Compound	System	Functional	Remark	Vacancy-assisted diffusion activation energy measured from the Ta self-diffusion value (difference of migration barriers, less the binding to the vacancy) [eV]
substitutional silver on an tantalum site in a-TaC	avg. over sites	PBEsol on r2SCAN geometries	not checked against measurements; a learned potential made the glass; some hops differ from the host atom's; only 1 site gave a value; sites were chosen for an easy hop of the host's atom	-0.31